a free-standing (0001) film of 6 cation layers cut from hexagonal (P-3m1) La2O3, indexed on a 3.9 × 3.9 × 6.1 Å cell, 2×2 cell, bare, doped with 2 Sr for La and 1 O vacancy per 53 Å² cell, dopants in the second cation layer | r2SCAN+rVV10 (remark: not checked against measurements) | mean CN_eff(Sr): 5.5 | ⟨d_bond⟩ of Sr: 2.509 Å | average Bader charge on the strontium atoms: 1.55 e | shortest Sr–Sr distance: 3.86 Å | minimum Sr–oxygen vacancy separation: 2.43 Å | mean per-bond change in bond vector at large distances from the dopants: 0.03 Å